α-Al2O3 (R-3c), Ge on Al's site next to a vacancy of Al, charge 0, spin 1, about C1 symmetry, nucleus: Al with 6 O at 1.82 to 2.00 Å, 1.93 Å from the atom with the most spin by PBEsol on HSE06 geometries (remark: the ground state is unsure; the isotropic part lacks core polarization) => a_iso(²⁷Al) -9.15 MHz, ²⁷Al dipolar hyperfine coupling b (A_∥ = a_iso + 2b) 0.41 MHz